Compound & Functional & Remark & Result \\
\hline
isolated W atom adsorbed on Ta(110) covered by two pseudomorphic Nb overlayers & r2SCAN+rVV10 & the added element's arrangement is assumed & shortest distance to an Nb atom at the transition state of the lowest-barrier hop 2.39 angstrom; transition-state height above the clean surface's topmost atom, for the lowest-barrier hop 1.74 angstrom; Bader charge at the transition state for the most favourable hop -0.58 e; magnitude of the adatom's Hirshfeld magnetic moment (spin only) at the easiest hop's transition state 0.00 μ_B \\
lone Zr adatom at a step of Nb(110) whose edge runs along a close-packed row & DFT (PBEsol) & - & first-neighbor distance to Nb at the foot of the step 2.73 angstrom; QTAIM charge at the foot of the step 0.44 e; magnitude of the Hirshfeld spin moment at the step's foot 0.00 μ_B \\